We ran SevenNet-0 (machine-learned potential) on LuCaNaF6 in P3, trigonal (remark: without LO-TO splitting) and found that its top zone-centre optical mode is 418 cm⁻¹.
We ran PET-MAD-S 1.6 (machine-learned potential) on VLiNa2S2Se2 in P2, monoclinic and found that its cell volume per atom is 35 Å³/atom.
We ran GW (G0W0 from HSE06) on 2H-tungsten telluride ((0001)-plane biaxial strain: +2.4%, cell clamped out of plane) and found that its computed E_g is 1.0 eV. Experimentally, WTe2 (1T') has a band gap of 0.06 eV (monolayer, film, epitaxial, approximate, spin-orbit gap, STS and ARPES).
When stishovite (silicon dioxide) in P4_2/mnm, tetragonal (-2% uniaxial strain parallel to [100]) is calculated with non-SCC DFTB (tight binding), the strain energy E_s is 2.918 meV atom⁻¹ and the uniaxial normal stress (compression negative) is -6.189 GPa.